DFT results

compound & space group & system & method & result \\
\hline
AsCaCu & #194 & Te replacing As (TeAs), site fraction 1/8 & r²SCAN & cell parameter a 4.169 Å; c-axis lattice parameter 8.119 Å; average bond length at the dopant site (3 nearest neighbors) 2.556 Å; ΔV/V (per-atom volumes) 2.725 % \\
AlAuCaSr & #38 & - & SevenNet-0 (machine-learned potential) & min. optical phonon freq. at Γ (imag. as negative) 65.39 1/cm \\